{"formula": "Ca2In", "sg": "Cmcm, #63", "xc": "optB88-vdW", "remark": "doubtful", "D(E) averaged from about 0.2 eV below to about 0.2 eV above EF [states/eV per atom]": 0.772}
{"formula": "B7N5P2", "sg": "R3m, #160", "case": "+1.5% biaxial strain in the (11-20) plane, other dimensions held", "xc": "SevenNet-0 (machine-learned potential)", "energy difference ΔE with respect to the unstrained lattice [meV/atom]": 5.968, "mean in-plane normal stress in the tension-positive convention [GPa]": 8.156}
{"formula": "RbKPb2Sb2", "sg": "P3m1, #156", "xc": "PET-MAD-S 1.6 (machine-learned potential)", "softest optical mode frequency at q = 0 (negative if unstable) [cm-1]": 30.37}
{"formula": "K2UO4", "sg": "I4/mmm, #139", "xc": "r2SCAN+D3(BJ)", "softest optical mode frequency at q = 0 (negative if unstable) [cm-1]": 102.9, "mean electronic dielectric constant ε∞": 3.579, "direction-averaged n(0)": 1.892, "linear birefringence (e-ray index minus o-ray index)": -0.241}